Calculated properties

With PBE+D3(BJ), we obtain for Hg2NBr (space group No. 160) a formation energy of 0.41 eV atom⁻¹. When Hg2NBr (phase not stated) is measured, the formation enthalpy is 15 kcal/mol.
With PBEsol, we obtain for YLuTa2O8 (space group P2) a formation energy of -3.35 eV atom⁻¹.
With PBE, we obtain for ordered Sn0.25Si0.75O2 (space group No. 81) a mean atomic volume of 16.7 Å^3/atom.
With r²SCAN, we obtain for tetragonal TlInTe2 a formation energy of -0.49 eV atom⁻¹.
Calculations on AlSiGeNbO8 (space group I-4m2) (on the lattice of ScSiGeNbO8) with PBEsol yield a calculated minimum direct band gap of 3.442 eV.
With LDA, we obtain for ordered AlSe0.5S0.5 (space group No. 186) a ΔE relative to the P-3m1 configuration of 0.207 meV atom⁻¹.
With optB88-vdW, we obtain for V3PdCd8 (space group P4/mmm) (remark: not the ground state) a calculated bandgap energy of 0.00 eV.
Calculations on InGaAl2P4 (space group R3m) (+1.5% uniaxial strain along [0001], other dimensions held) with PBEsol yield a CBM effective mass of 0.33 mₑ.
With PBE0@PBE, we obtain for ordered Ge0.5Si0.5O2 (space group No. 173) (under an applied pressure of 12 GPa) a calculated bandgap energy of 7.23 eV.
Calculations on Pt2Si (space group P-62m) (-1.5% biaxial strain in the (0001) plane) with PBEsol yield a mean density of states in a window of roughly ±0.2 eV centred on EF of 0.214 states/eV per atom, a strain energy of 3.863 meV atom⁻¹ and an average in-plane normal stress (+ tensile, − compressive) of -3.130 GPa.
Calculations on zinc-blende NbN with PBE (remark: doubtful: it includes the strain energy of another functional's geometry) yield an E − E_rocksalt of 250.4 meV atom⁻¹.
With PET-OMat-S (machine-learned potential), we obtain for CaTa2O6 (space group P42/mnm) a C44 of 54.22 GPa, an isotropic Poisson ratio (VRH) of 0.306, a longitudinal sound velocity vl (polycrystalline) of 6.225 km s⁻¹, a shear sound speed (polycrystalline) of 3.294 km s⁻¹ and a Debye temperature derived from elastic moduli of 467.4 K.